Computed values

crystal, system, theory, remark, result
amorphous Ta2O5 with 4.7 OH per nm², "reaction MoCl5 → MoCl4* + Cl* at a full inhibitor layer of acetylacetone (enol) (bound by Hacac + OH* → C5H7O2* + H2O; 3.1 per nm²), 1.27 nm² cell", optB88-vdW//r2SCAN+rVV10, "not checked against measurements; from a constrained structure, not a true saddle; one patch of a glass that a learned potential made; other bonds change too; the slab has a lower form", apparent activation energy relative to the separated reactants -0.55 eV; activation barrier relative to the adsorbed state 0.63 eV
α-cristobalite SiO2(101) with 4.9 single silanols per nm², "etch step (*O)3SnF + HF(g) → (*O)2SnF2···*OH (HF adding across the Sn-O back bond; Sn in place of the reacting Si atom), 1.63 nm² cell", RPBE//r2SCAN+rVV10, r2SCAN+rVV10 missed its lab check on barriers, ETS (relative to separated reactants) 0.05 eV; reverse barrier 0.44 eV
amorphous InGaZnO4 with 6.9 OH per nm², "reaction O-H* + HfCl4 → O-HfCl3* + HCl, 1.16 nm² cell", optB88-vdW//r2SCAN+rVV10, r2SCAN+rVV10 missed its lab check on barriers; one patch of a glass that a learned potential made; the slab has a lower form, apparent activation energy relative to the separated reactants -1.66 eV
bare Cu(111), "reaction Hf(NMe2)4 → Hf(NMe2)3* + NMe2* (Hf(NMe2)4 = tetrakis(dimethylamido)hafnium) at a full inhibitor layer of methanethiol (bound by MeSH → CH3S* + ½ H2; 6.1 per nm²), 1.48 nm² cell", r2SCAN+rVV10, "not checked against measurements; a surface atom is drawn up, over an unknown barrier; an unconfirmed saddle", apparent activation energy relative to the separated reactants 1.66 eV; activation barrier relative to the adsorbed state 2.33 eV
amorphous Si3N4 with 4.3 NH2 and 4.3 NH per nm², "reaction RuO4 → RuO4* (in which the surface's Si-N bond parts) at a full inhibitor layer of 2,2,6,6-tetramethyl-3,5-heptanedione (enol) (bound by Hthd + NH2* → C11H19O2* + NH3; 1.7 per nm²), 1.16 nm² cell", optB88-vdW//r2SCAN+rVV10, "not checked against measurements; a structure isn't fully relaxed; from a constrained structure, not a true saddle; its edge-sharing tetrahedra may be unusually reactive; its electronic state is in doubt; one patch of a glass that a learned potential made; other bonds change too; the slab has a lower form", "apparent activation energy relative to the separated reactants 3.20 eV; activation barrier relative to the adsorbed state 3.86 eV; ΔETS, inhibited minus uninhibited surface, each at its best site 3.01 eV"
bare Mo(110), "reaction SiH2(NEt2)2 → C8H21N2Si* + H* (by C-H scission; SiH2(NEt2)2 = bis(diethylamino)silane) at a full inhibitor layer of aniline (bound by aniline → C6H6N* + ½ H2; 2.6 per nm²), 1.54 nm² cell", r2SCAN+rVV10, not checked against measurements, "apparent activation energy relative to the separated reactants 1.90 eV; activation barrier relative to the adsorbed state 2.68 eV; ΔETS, inhibited minus uninhibited surface, each at its best site 4.85 eV; reaction energy to the adsorbed products, relative to the separated reactants 1.60 eV"
amorphous HfO2 surface bearing 6.7 OH groups per nm², "reaction [C4H10O3P]H* + HfCp(NMe2)3 → [C4H10O3P]Hf(C5H5)(NMe2)2* + HNMe2 (HfCp(NMe2)3 = (cyclopentadienyl)tris(dimethylamido)hafnium) at a full inhibitor layer of butylphosphonic acid (bound by BuPO3H2 + OH* → PC4H10O3* + H2O; 3.3 per nm²), simulation cell cross-section 1.19 nm²", optB88-vdW//r2SCAN+rVV10, not checked against measurements; one patch of a glass that a learned potential made; the top may be a constrained point on the way into the layer, apparent activation energy relative to the separated reactants -0.89 eV
clean W(110) surface, "reaction HfCp(NMe2)3 → Hf(NMe2)3* + C5H5* (HfCp(NMe2)3 = (cyclopentadienyl)tris(dimethylamido)hafnium), simulation cell cross-section 1.13 nm²", rev-vdW-DF2//r2SCAN+rVV10, r2SCAN+rVV10 missed its lab check on barriers; a higher saddle may lie on the way; crowded by its periodic images; the saddle may be that of another motion, apparent activation energy relative to the separated reactants -2.24 eV
bare TiN(100), "reaction Ru(PhEt)(Et-chd) → Ru(PhEt)* + Et-chd* (Ru(PhEt)(Et-chd) = (1-ethyl-1,4-cyclohexadiene)(ethylbenzene)ruthenium) at a full inhibitor layer of bis(dimethylamino)dimethylsilane (bound by SiMe2(NMe2)2 → SiC4H12N* + C2H6N*; 1.1 per nm²), less one molecule per cell,, 1.78 nm² cell", r2SCAN+rVV10, "not checked against measurements; from a constrained structure, not a true saddle; its electronic state is in doubt", "apparent activation energy relative to the separated reactants -0.46 eV; activation barrier relative to the adsorbed state 0.78 eV; ΔETS, inhibited minus uninhibited surface, each at its best site -0.56 eV"
clean Ru(0001) surface, "reaction Ru(chd)(CO)3 → C9H7O3Ru* + H* (by C-H scission; Ru(chd)(CO)3 = tricarbonyl(1,3-cyclohexadiene)ruthenium) at a full inhibitor layer of acetylacetone (enol) (bound by Hacac → C5H7O2* + ½ H2; 2.5 per nm²), less one molecule per cell,, simulation cell cross-section 1.57 nm²", r2SCAN+rVV10, not checked against measurements, "apparent activation energy relative to the separated reactants -1.86 eV; activation barrier relative to the adsorbed state 1.34 eV; ΔETS, inhibited minus uninhibited surface, each at its best site 1.12 eV; reaction energy to the adsorbed products, relative to the separated reactants -2.62 eV"
amorphous Al2O3 with 7.2 OH per nm², "reaction [C6H6N]* + Mo(C6H6)2 → [C6H6N]Mo(C6H6)* + C6H6 at a full inhibitor layer of aniline (bound by aniline + OH* → C6H6N* + H2O; 4.5 per nm²), 1.11 nm² cell", r2SCAN+rVV10, "not checked against measurements; a higher saddle may lie on the way; a structure isn't fully relaxed; from a constrained structure, not a true saddle; one patch of a glass that a learned potential made; the slab has a lower form", apparent activation energy relative to the separated reactants 4.86 eV
organosilicate glass (SiCOH) with one methyl group to each Si (modelled as Si22C22O33H66), "reaction Si-O + HF → Si-F + H-O of one molecule with one Si-O bond, at one 1.62 Å bond picked as typical, with the attacked Si bonded to 3 O and 1 C, and the leaving O to 2 Si at an angle of 150° to the bond", r2SCAN+rVV10, "barely checked against measurements; the glass is a bond-switching model; probably about 0.2 eV too low, to judge by coupled cluster on molecules", saddle-point energy (isolated molecule + pristine glass taken as zero) 0.84 eV; barrier to reaction from the molecule's energetically most favourable state beside the bond 1.36 eV
Si44N62H26 supercell representing amorphous SiN:H with 20 at% H, "reaction Si-H + HF → Si-F + H2 of one molecule with one Si-H bond, attack at Si with bonds of 1.48 Å to H and 1.71, 1.76 and 1.79 Å to N, leaving H attached to 1 Si, at one 1.48 Å bond selected for a low-energy TS", r2SCAN on r2SCAN+rVV10 geometries, "barely checked against measurements; the glass is a bond-switching model; other bonds change too; probably about 0.2 eV too low, to judge by coupled cluster on molecules; the highest of 2 saddles; a higher saddle may lie on the way", saddle-point energy (isolated molecule + pristine glass taken as zero) 1.01 eV; barrier to reaction from the molecule's energetically most favourable state beside the bond 1.79 eV
hydrogenated amorphous silicon carbonitride (SiCN:H) with 39% H (modelled as Si36N22C28H54), "reaction Si-C + H2O → Si-OH + H-C of one molecule with one Si-C bond, at one 1.89 Å bond picked for a low product, with the attacked Si bonded to 1 H, 1 N and 2 C, and the leaving C to 1 H and 3 Si at angles of 90°, 110° and 146° to the bond", PBE0-D3(BJ) on r2SCAN+rVV10 geometries, "barely checked against measurements; the glass is a bond-switching model; probably about 0.2 eV too low, to judge by coupled cluster on molecules", saddle-point energy (isolated molecule + pristine glass taken as zero) 1.47 eV; barrier to reaction from the molecule's energetically most favourable state beside the bond 1.86 eV